DFT results

polar Pca2₁ Hf0.5Zr0.5O2 containing Tm on 6.25% of cation sites together with compensating O-site vacancies on 1.56% of O sites (relaxed lattice parameters and positions (zero stress), one Hf15Zr15Tm2O63 SQS, no configurational averaging) was studied in r2SCAN+rVV10, where its effective coordination number of Tm equals 6.4, its mean bond length around Tm equals 2.238 angstrom, its effective coordination number of Hf equals 6.7, its mean bond length around Hf equals 2.131 angstrom, its effective coordination number of Zr equals 6.6 and its mean bond length around Zr equals 2.142 angstrom.